Crystal; Symmetry; System; Theory; Result
Hf5Co4Zn; P4/mmm; -; r²SCAN; "electronic density of states near the Fermi level (within about 0.2 eV) 0.428 states/eV per atom; electron spin polarization in an energy window around EF 62.55 %; maximum site-projected spin moment 1.457 μ_B"
(0 1 0) Zr3Ni2Si4 surface; C2/m; 7.8 Å thin film; HSE12s; electronic density of states near the Fermi level (within about 0.2 eV) 0.325 states/eV per atom
(1 1 0) Sc2ZrZn surface; P4/mmm; 9.0 Å thin film; WC; electronic density of states near the Fermi level (within about 0.2 eV) 1.005 states/eV per atom
WRhPt; Imm2; -; OFR2; "electronic density of states near the Fermi level (within about 0.2 eV) 0.586 states/eV per atom; mean magnitude of the group velocity on the Fermi surface 5.768 10⁵ m/s"